crystal & space group & theory & mean nearest-neighbour (NN) distance of potassium for a coordination number of 9 [Å] \\
\hline
CdRbKFCl$_{3}$ & Imm2, orthorhombic & r²SCAN & 3.366 \\